{"compound": "Sc5Ni4Zn(110) surface", "space_group": "No. 123", "system": "6.7 Å thick layer", "method": "DFT (PBEsol)", "surface energy per unit area [J/m2]": 1.49}
{"compound": "TiMnGe", "space_group": "Ima2", "system": "Hf substituting for Ti (11-fold site), 1 in 12", "method": "DFT (PBEsol)", "substitution energy E_sub [eV]": 0.14}